Simulation summary

tetragonal HfTaCo$_2$Ir$_2$Zn$_2$ (P$\bar{4}$m2)
functional: r²SCAN
5d-projected electron count per Hf site in the occupied bands: 3.3
barycentre of the filled part of the Hf 5d band referenced to the Fermi energy: -2.93 eV
5d-projected electron count per Ta site in the occupied bands: 4.1
barycentre of the filled part of the Ta 5d band referenced to the Fermi energy: -3.21 eV
3d-projected electron count per Co site in the occupied bands: 7.9
barycentre of the filled part of the Co 3d band referenced to the Fermi energy: -1.97 eV

monoclinic RhTaO$_4$ (P2/c)
functional: r²SCAN
m*$_{DOS}$ (electrons): 0.90 m₀
effective density of states at the conduction band edge at 300 K: 2.1e+19 per cm³
energy separation between the two lowest conduction bands: 0.15 eV
effective mass of holes: 1.7 m₀
hole DOS mass m$_{dh}$: 2.5 m₀
hole effective density of states (Nv) at 300 K: 1e+20 per cm³

orthorhombic Fe$_3$NiRh$_2$ (Cmmm)
functional: r²SCAN
plasma energy ħω_p: 5.03 eV
v$_F$,rms: 3.85 ×10⁵ m/s
λ × ρ$_0$: 10.6 ×10⁻¹⁶ Ω m²
minimum plasma frequency: 4.76 eV
maximum plasma energy ħω_p: 5.33 eV
resistivity–mean free path product along the best axis: 9.50 ×10⁻¹⁶ Ω m²

tetragonal LaRhZnSi$_2$ (I$\bar{4}$m2)
functional: r²SCAN
real part of the relative permittivity at 633 nm: 3.6
imaginary part of the dielectric constant at a wavelength of 633 nm: 16

Pd2PtAu8 (C2/m)
functional: r²SCAN
real part of the relative permittivity at 633 nm: -7.3
imaginary part of the dielectric constant at a wavelength of 633 nm: 16

BaV(SO4)2 (R-3)
functional: r²SCAN+U
Curie temperature (Tc): 2.0 K
mean-field ordering temperature: 3.6 K
Weiss temperature θ$_W$: 3.6 K
magnon bandwidth W: 0.92 meV
stiffness constant D in the magnon dispersion E = Dq²: 1.3 meV Å²
exchange stiffness: 0.01 pJ/m

orthorhombic TiNiAs$_2$ (Pnma)
functional: r²SCAN
real part of the relative permittivity at 633 nm: 4.5
imaginary part of the dielectric constant at a wavelength of 633 nm: 19

tetragonal SrMgRhGe$_2$ (I$\bar{4}$m2)
functional: r²SCAN
density of states at the Fermi energy: 0.65 per eV per atom

hexagonal Ta$_2$RhAl$_3$ (P6$_3$/mmc)
functional: r²SCAN
minimum Rh–Al interatomic distance: 2.50 angstrom
shortest Ta–Ta distance: 2.86 angstrom

rhombohedral Rb$_4$NaTl$_3$I$_8$ (R$\bar{3}$m)
functional: r²SCAN+rVV10
average Bader charge of Rb: 0.82 e
average Bader charge of Na: 0.88 e
average Bader charge of Tl: 0.59 e
average Bader charge of I: -0.74 e

orthorhombic ZrNbO$_4$ (Cmmm)
functional: r²SCAN
b-axis electron effective mass: 0.65 m₀
effective electron mass in the c direction: 1.4 m₀
effective electron mass in the a direction: 1.6 m₀

monoclinic RuPd$_2$Pt$_8$ (C2/m)
functional: r²SCAN
average volume of ruthenium atoms by Bader partitioning: 12.9 Å^3
average volume of palladium atoms by Bader partitioning: 13.9 Å^3
average volume of platinum atoms by Bader partitioning: 15.7 Å^3